Simulation summary

orthorhombic ZrCo2CuB2 (space group Cmmm) | DFT-r2SCAN | maximum local magnetic moment: 0.35 μB | magnetization: 0.19 T | absolute spin polarisation at the Fermi level: 7 % | E(lowest non-FM order) − E(FM): 3 meV per magnetic atom
cubic Eu2RhIr (space group Fm-3m) | r²SCAN+U | E(trivalent) − E(divalent): -0.41 eV per ion | volume contraction on going from the divalent to the trivalent state: 4.4 %
rhombohedral Cu2NiSn3S8 (space group R-3m) | DFT-r2SCAN | computed direct gap E_g^dir: 0.72 eV
tetragonal NdAgSb2 (space group P4/nmm) | r²SCAN+rVV10 | cell volume per atom: 25.5 Å³/atom
monoclinic K4O(O2) (space group C2/m) | DFT-HSE06 | computed direct gap E_g^dir: 3.68 eV
orthorhombic LiBaMn2As3 (space group Pmm2) | DFT-r2SCAN | maximum local magnetic moment: 4.05 μB | magnetization: 0.58 T | absolute spin polarisation at the Fermi level: 100 % | E(lowest non-FM order) − E(FM): 30.4 meV per magnetic atom
rhombohedral Sr2GaTaO6 (space group R-3) | DFT-HSE06 | computed direct gap E_g^dir: 5.75 eV
monoclinic TaNb2Os4Ir (space group Pm) | DFT-r2SCAN | cell volume per atom: 15.6 Å³/atom